First-principles data

With DFT-LDA, we obtain for ordered Sc0.5In0.5N in I-42d an effective mass of electrons of 0.47 m_e.
With rSCAN, we obtain for cubic Rb2Te an effective mass of electrons of 0.31 m_e.